formula & system & functional & remark & In 3d XPS binding energy shift vs. the mean over In atoms in the defect-free film [eV] \\
\hline
glassy InGaZnO4 & In atom (with a share of the trapped electrons; neighbours O at 2.07, 2.18 and 2.38 Å; nearest metal Ga at 2.81 Å; 4.03 Å from the defect) at an O vacancy holding one H (charge -1; as H on metal; the missing O was bonded to 3 In and 1 Zn; nearest metals In at 2.1 Å, Zn at 2.3 Å, In at 2.5 Å, In at 2.8 Å and Ga at 3.0 Å) & HSE06 ΔSCF on r2SCAN geometries & not checked against measurements; a learned potential made the glass; it may ionize in a larger cell; metals trap two of the electrons, and in HSE06 such forms are almost never as stable as charge +1; includes a lasting rearrangement of the glass; without the cell's charged background, about 0.2 eV higher per unit of positive charge & -0.53 \\